Task: estimate the r2SCAN result for Mo self-diffusion along the Σ13 (510)[001] symmetric tilt grain boundary in bcc Mo (remark: this method missed its lab check).
Answer: Mo vacancy migration energy along [001] 1.15 eV, Mo vacancy migration energy along [1-50] 2.83 eV and Mo SIA migration energy along [001] 0.47 eV